Calculated properties

YCo₄Sn₆ (I4̄2m), (001) face, 13.9 Å film by DFT-HSE06 => density of states within about 0.2 eV of the Fermi level 0.414 states/eV per atom
AuCu₃In (Imma), (001) face, 12.7 Å film by optPBE-vdW => density of states within about 0.2 eV of the Fermi level 0.289 states/eV per atom
CaRhSn₂ (Cmcm) by DFT-PBEsol => density of states within about 0.2 eV of the Fermi level 0.403 states/eV per atom
SnMoSe₄ (Cm), two-dimensional crystal, 2 layers by DFT (LDA) => density of states within about 0.2 eV of the Fermi level 0.413 states/eV per atom
IrCoPtAl (P4mm), (110) face, 3.9 Å film by DFT-PBEsol => density of states within about 0.2 eV of the Fermi level 0.995 states/eV per atom, largest spin moment on one atom 1.834 μB
Ba₂Zn, (110) surface slab, about 12 Å thick, with Sr for the outermost Ba by HSE12 => density of states within about 0.2 eV of the Fermi level 0.751 states/eV per atom
Tb₂BiO₂ (I4/mmm) by DFT-HSE06 => density of states within about 0.2 eV of the Fermi level 0.108 states/eV per atom, spin polarisation near the Fermi level -1.51 %, largest spin moment on one atom 5.898 μB
SrNiSi₃ (I4mm), (100) face, 6.2 Å film by DFT (LDA) (remark: doubtful) => density of states within about 0.2 eV of the Fermi level 0.612 states/eV per atom